Computed values

Crystal  Symmetry  Functional  Remark  ΔH<sub>f</sub> [eV per atom]  observed
Pb<sub>2</sub>O<sub>3</sub>  Cmcm  r2SCAN+rVV10  doubtful: it includes the strain energy of another functional's geometry  -1.2  Pb2O3 (P21/c): formation enthalpy = -491.7 kJ/mol (298 K)
AuAlAsCl  R3m  SCAN  -  -0.5  -
CoPd<sub>2</sub>Ni  Cmmm  PET-OMat-S (machine-learned potential)  -  0.1  -
Sr<sub>2</sub>BiH  P4/mmm  PET-MAD-S 1.6 (machine-learned potential)  -  -0.9  -
ReMnAl2Si2  P-4m2  PBEsol  not the ground state  -0.2  -
K<sub>2</sub>TaVO<sub>6</sub>  P4/mmm  r2SCAN  -  -2.6  -
Te<sub>3</sub>MoO<sub>12</sub>  Im-3m  LDA  -  -1.4  -
Nb5As4  I4/m  SCAN  doubtful: it includes the strain energy of another functional's geometry  -0.7  -
LaTiTaO<sub>6</sub>  P312  r2SCAN  doubtful: it includes the strain energy of another functional's geometry  -3.5  -
TaPtSe<sub>4</sub>  P2/m  r2SCAN  doubtful: it includes the strain energy of another functional's geometry  -0.6  -
alpha-Ga<sub>2</sub>O<sub>3</sub>  -  PBEsol  -  -2.0  Ga2O3 (monoclinic, C2/m): formation enthalpy = -1089.1 kJ/mol (298 K)
HfN  P6<sub>3</sub>/mmc  PBE  doubtful: it includes the strain energy of another functional's geometry  -1.7  HfN (B1, Fm-3m): formation enthalpy = -88.2 kcal/mol (298 K)
SnGeSe2  R-3m  PBE  -  -0.3  -
WMoS<sub>2</sub>Se<sub>2</sub>  P-6m2  SevenNet-l3i5+D3(BJ) (machine-learned potential)  -  -0.8  -
TlGaSe<sub>2</sub>  I4/mcm  PET-OMAD-S (machine-learned potential)  -  -0.5  -
HgSc2S4  P-42m  LDA  doubtful: it includes the strain energy of another functional's geometry  -1.4  -